Task: estimate the ωB97M-V/SMD//B3LYP-D4 result for the intermediate in the aqueous cleavage of the B-O bond of [B(OH)3-OSiH3]⁻ (a cluster model of borosilicate glass) by HF with H3O⁺ (3 further explicit waters, etchant at 1 mol/L, its parts already together, dissociative path; at this point: with the bond broken and nothing in its place).
Answer: IAO-derived charge of the boron center 0.96 e and IAO-derived partial atomic charge on the O being displaced -0.90 e